Simulation summary

m-HfO$_{2}$, Ba$_{\mathrm{Hf}}$-Ti$_{\mathrm{Hf}}$ complex, charge -1, spin 1/2, about C1 symmetry, nucleus: Hf with 7 O at 2.04 to 2.20 Å, 2.15 Å from the atom with the most spin
functional: DD-PBE0 on HSE06 geometries
remark: this charge is never the stable one
net spin on the atom (in its Voronoi cell): -0.007 electrons